First-principles data

Q: What does PBE+D3(BJ) give for fluorite-type BaCl<sub>2</sub> (+1.5% uniaxial strain along [001])?
A: The directional harmonic mean hole mass ⟨1/m<sub>h</sub>*⟩⁻¹ is 1.162 m0, the strain energy is 0.947 meV atom⁻¹ and the uniaxial stress (tension positive) is 0.624 GPa.

Task: estimate the r2SCAN meta-GGA result for CaO<sub>6</sub>SnSrTi (space group Pmmm) (at 2.5 GPa).
Answer: a 3.959 Å, b lattice parameter 5.587 Å, cell parameter along the c axis 5.573 Å, mass per unit volume 5.258 g/cm3, avg. NN distance r<sub>NN</sub> 2.114 Å and average of the 12 shortest interatomic distances from the Ca site 2.785 Å

Task: estimate the DFT (PBE) result for TiSnSi2O8 (space group Immm) (on the lattice of SnGeSi2O8).
Answer: calculated E<sub>gap</sub> 1.67 eV

Q: What does PET-OMat-S+D3(BJ) (machine-learned potential) give for HORb (space group Cmcm) (+2% biaxial strain in the (001) plane, other dimensions held)?
A: The lowest zone-centre optic mode frequency (negative when imaginary) is -187.3 1/cm.

Q: What does rigid-ion Morse (force field) give for O<sub>8</sub>SiSnZn<sub>4</sub> (space group I-4)?
A: The B<sub>0</sub> is 121 GPa.

Task: estimate the DFT (PBEsol) result for CoFe<sub>3</sub>NiPd (space group Amm2) (+1.5% uniaxial strain along [001]).
Answer: cell volume per atom 11.7 Å3/atom

Task: estimate the rev-vdW-DF2 result for CdSnTe<sub>2</sub> (space group P4mm).
Answer: mass per unit volume 6.440 g/cm3, avg. NN distance r<sub>NN</sub> 2.986 Å, a 5.573 Å, cell parameter along the c axis 4.037 Å and average of the 4 shortest interatomic distances from the Te site 3.044 Å

Q: What does MACE-MPA-0 (machine-learned potential) give for Ag<sub>4</sub>AsF (space group R-3m) (at 2.5 GPa)?
A: The cell volume per atom is 17.1 Å3/atom.